Calculated properties

Task: estimate the r²SCAN result for diffusion of interstitial gallium in cubic WN (Pm-3m, No. 221) (remark: not checked against measurements).
Answer: migration barrier in all three dimensions 5.63 eV and transition-state solution energy of Ga, highest saddle, vs. elemental bulk Ga 6.97 eV

Q: What does PBEsol ΔSCF on r2SCAN+rVV10 geometries give for a C atom (in C12H34HfN4; bonded to 3 H and N; C-N 1.45 Å) of reacted Hf(NEtMe)4 (turned into C12H34HfN4 (with H2 from the slab, on O)) on α-cristobalite SiO2(101) with 4.9 single silanols per nm² (coverage 0.61 per nm²) (remark: not checked against measurements; other products may be lower)?
A: The C 1s core-level shift (CLS) vs. C bonded to 3 H and N in gas-phase TEMAH, averaged over 4 such atoms is 1.27 eV.

Task: estimate the r²SCAN result for substitutional Cu on the In site at the P-core 30° Shockley partial in cubic InP (F-43m, No. 216) (Burgers vector 1/6⟨112⟩, line along ⟨110⟩, glide plane (111), core structure: glide set, with its core atoms paired along the line, one defect per 16.7 Å of line) (remark: this method missed its lab check in Si; includes the potential of a charged line, which depends on the cell).
Answer: segregation energy from the bulk (charge state -2) to the dislocation core (charge state -1), Fermi level at mid-gap, sign chosen so that positive means attraction 0.56 eV, segregation energy to the dislocation for charge state -1, sign chosen so that positive means attraction 0.57 eV and segregation energy to the dislocation for charge state -2, sign chosen so that positive means attraction 0.38 eV

Q: What does r2SCAN+rVV10 give for the etch step *HfF4 + HF(g) → *HfF4-F + H (on 1 O), where F is shared with Hf (HF splitting its H-F bond) on a-HfO2 with 6.7 F/nm² (Hf site with initial d(Hf–O) = 1.96, 2.03, 2.03 Å and d(Hf–F) = 2.16, 2.18, 2.25, 2.43 Å, 1.19 nm² supercell) (remark: one patch of a glass that a learned potential made; one site of one small amorphous model; the saddle covers only a later part of the step; the surface is metastable, as it has a lower form)?
A: The r(Hf-F) at the TS, bond formed is 2.89 angstrom, the fluorine-hydrogen distance in the transition-state geometry, for the bond that breaks is 1.51 angstrom and the lower limit of the imaginary vibrational frequency at the transition state is 80 cm⁻¹.